## monoclinic HfO2 (P21/c), Ta on Hf's site next to interstitial H, net spin 1 μB at charge -1 and 2 μB at charge -2, in a metastable form at charge -1
HISS results
remark: the pair isn't bound at some charges; such values missed their lab check
lattice relaxation energy in charge state -1, starting from the relaxed structure of charge state -2: 0.97 eV
S (q = -1, from the q = -2 geometry): 19
energy of the effective phonon mode at charge -1, 1D configuration coordinate for the -1/-2 transition: 45 meV
lattice relaxation energy in charge state -2, starting from the relaxed structure of charge state -1: 0.91 eV
S (q = -2, from the q = -1 geometry): 18
energy of the effective phonon mode at charge -2, 1D configuration coordinate for the -1/-2 transition: 42 meV

## cubic AlNi (Pm-3m), compressed along the [100] axis, cell otherwise free to relax
DFT (r2SCAN) results
remark: past the first instability in r2SCAN
ε_trans (⊥ load, ⊥ [010]) at ε_axial = −10%: 4.0 %

## a-GeSe, reaction Ge-Ge + HF → Ge-F + H-Ge of one molecule with one Ge-Ge bond, at one 2.5 Å bond picked for a low product, with the attacked Ge bonded to 3 Se and 1 Ge, and the leaving Ge to 4 Ge at angles of 82°, 107° and 112° to the bond, with the molecule beside it, before it reacts
r2SCAN+rVV10 results
remark: a learned potential made the glass
separation between the attacked Ge and the departing Ge: 2.48 Å
r(Ge_attacked–F_molecule): 2.91 Å
distance of the transferred hydrogen atom from the molecule's fluorine atom: 0.98 Å
Ge(leaving)–H(transferred) distance: 3.00 Å

## Pt(CH3)2(cod)(g) + SiH2Cl2(g) → PtH(CH3)(cod)(g) + SiHCl2CH3(g), cod: 1,5-cyclooctadiene
PBE0-D3(BJ)//ωB97X-D3(BJ) results
remark: not checked against measurements
enthalpy change from reactants to products at 298 K: -55.9 kJ mol⁻¹

## diamond-cubic Ge (Fd-3m), Mo_Ge center, lowest-energy configuration for each charge state
hybrid DFT (HSE06) results
remark: the spin is unsure
algebraically smallest eigenvalue of P_ij, the elastic dipole tensor, in the -1 charge state with E_F at the valence-band edge (positive if the crystal expands): 1.4 eV
middle eigenvalue of the elastic dipole tensor, charge state -1, E_F at the valence band maximum (positive for lattice expansion): 1.4 eV
largest eigenvalue of the defect force-dipole tensor at charge -1, with the Fermi level at the valence band edge (positive when the defect expands the lattice): 2.8 eV

## reaction Ni(tmeda)Cl2* + Al* → Ni(tmeda)Cl* + AlCl* on Al-terminated Ni2Al3(10-11), tmeda: tetramethylethylenediamine
harmonic transition-state theory on RPBE//rev-vdW-DF2 results
remark: the barrier may be too low, as DFT didn't follow the whole path
log10(k_f/s⁻¹) at 200 °C, per site at unit coverages: 7.3
log10(k_f/s⁻¹) at 300 °C, per site at unit coverages: 8.2
log10(k_f/s⁻¹) at 400 °C, per site at unit coverages: 8.9
log10 of the reverse rate constant in s⁻¹ at 300 °C, per site at unit coverages: 1.5

## rhombohedral LaAlO3 (R-3c), N on O's site next to N on O's site, charge 0, C1 symmetry, atom: one of the defect's two N, with 1 N, 2 Al and 4 La as neighbours
DFT (r2SCAN) results
maximum eigenvalue of the atom's 3×3 on-site Hessian block (all other atoms frozen): 23.7 eV/Å²
intermediate principal value of the onsite force-constant tensor Φ_ii (all other atoms clamped): 10.6 eV/Å²
smallest eigenvalue of the on-site force-constant matrix with all other atoms held fixed: 8.74 eV/Å²

## amorphous Ta2O5 between TiN(001) electrodes with 5.2 more O per nm², O atom (bonded to 2 Ta at 1.87 to 1.92 Å with an angle of 157°; 3.4 Å from the defect's centre; 5.2 Å into the amorphous Ta2O5 from the electrode's outer plane) at N on O's site (2.0 Å into the amorphous Ta2O5 from the electrode's outer plane) in a stack
LAK ΔSCF on r2SCAN geometries results
remark: atoms' shifts narrowly missed their lab check; one small model of the interface
O 1s core-level shift (CLS) referenced to the same atom in the defect-free cell: -0.27 eV